DFT results

| Compound | Space group | Theory | Result |
|---|---|---|---|
| Mg2ScCl6 | P-1 | r²SCAN+rVV10 | scandium 3d occupation number per atom 1.6; band center ε_3d − E_VBM of occupied Sc states -2.90 eV; chlorine 3p occupation number per atom 5.6; band center ε_3p − E_VBM of occupied Cl states -5.89 eV |
| CrOF3 | P4_1 | r²SCAN+U | E_f -2.3 eV atom⁻¹ |